Calculated properties

Dissolved Sb in diniobium nitride (P-31m) (Δμ_i ≤ 0 and vacancy E_f ≥ 0 as the only bounds on the rich limits, no limits from other compounds) was studied in RPBE on r²SCAN geometries (remark: not checked against measurements; a lower, disordered structure isn't counted; this route is in doubt), where its equilibrium activation energy for diffusion by the interstitial mechanism, relative to its most stable site (Nb-rich limit) equals 5.03 eV and its equilibrium activation energy for diffusion by the interstitial mechanism, relative to its most stable site (N-rich limit) equals 6.25 eV.